Simulation summary

Q: What does r2SCAN+rVV10 with HSE06 band edges give for the P4₂/mnm MgSb₂O₆(100)/P4mm BaTiO₃(100) interface, coincidence cell 2?
A: The valence band offset ΔEv (positive if lower in BaTiO₃) is -0.921 eV and the conduction band offset ΔEc (positive if lower in BaTiO₃) is -0.933 eV.

Task: estimate the r2SCAN+rVV10 with HSE06 band edges result for Fm-3m CaS(100) on P21/c TaON(111).
Answer: valence band offset ΔEv (positive if lower in TaON) 1.43 eV and conduction band offset ΔEc (positive if lower in TaON) 1.74 eV

Task: estimate the r2SCAN+rVV10 with HSE06 band edges result for Pnnm RuAs2(101) on P4/nmm LaOCl(001).
Answer: valence band offset ΔEv (positive if lower in LaOCl) 3.11 eV and conduction band offset ΔEc (positive if lower in LaOCl) -1.49 eV

Q: What does r2SCAN+rVV10 with HSE06 band edges give for the Pnma PrScO₃(001)/I4̄2d CuGaSe₂(110) interface, coincidence cell 2 (remark: 4f levels left out)?
A: The valence band offset ΔEv (positive if lower in CuGaSe₂) is -2.39 eV and the conduction band offset ΔEc (positive if lower in CuGaSe₂) is 2.31 eV.

Task: estimate the r2SCAN+rVV10 with HSE06 band edges result for the P2₁/m HfS₃(001)/Fm3̄m Li₃Sb(110) interface.
Answer: valence band offset ΔEv (positive if lower in Li₃Sb) -1.86 eV and conduction band offset ΔEc (positive if lower in Li₃Sb) -0.946 eV

Task: estimate the r2SCAN+rVV10 with HSE06 band edges result for the F4̄3m InSb(110)/C2/c LuNbO₄(110) interface.
Answer: valence band offset ΔEv (positive if lower in LuNbO₄) 2.53 eV and conduction band offset ΔEc (positive if lower in LuNbO₄) -2.59 eV

Task: estimate the r2SCAN+rVV10 with HSE06 band edges result for the I4₁/a CaWO₄(001)/Pnma Sb₂S₃(100) interface.
Answer: valence band offset ΔEv (positive if lower in Sb₂S₃) -2.68 eV and conduction band offset ΔEc (positive if lower in Sb₂S₃) 1.11 eV

Task: estimate the r2SCAN+rVV10 with HSE06 band edges result for P63/mmc MgMoN2(10-12) on P-4m2 Ga2AsP(100) [zincblende (110)].
Answer: valence band offset ΔEv (positive if lower in Ga₂AsP) 1.19 eV and conduction band offset ΔEc (positive if lower in Ga₂AsP) 0.712 eV

Q: What does r2SCAN+rVV10 with HSE06 band edges give for I41/a BaWO4(112) on Fd-3m Si(100), fit 3?
A: The valence band offset ΔEv (positive if lower in Si) is -4.78 eV and the conduction band offset ΔEc (positive if lower in Si) is 0.321 eV.

Task: estimate the r2SCAN+rVV10 with HSE06 band edges result for the F4̄3m GaN(110)/R3̄m Sb₂Te₃(0001) interface.
Answer: valence band offset ΔEv (positive if lower in Sb₂Te₃) -1.38 eV and conduction band offset ΔEc (positive if lower in Sb₂Te₃) 1.41 eV

Task: estimate the r2SCAN+rVV10 with HSE06 band edges result for the Pnma Ca₂Si(011)/Pnnm InS(100) interface.
Answer: valence band offset ΔEv (positive if lower in InS) 1.66 eV and conduction band offset ΔEc (positive if lower in InS) 0.452 eV

Task: estimate the r2SCAN+rVV10 with HSE06 band edges result for the P4̄m2 AlInP₂(112) [zincblende (110)]/Pnma SrTa₂O₆(100) interface.
Answer: valence band offset ΔEv (positive if lower in SrTa₂O₆) 4.12 eV and conduction band offset ΔEc (positive if lower in SrTa₂O₆) 1.51 eV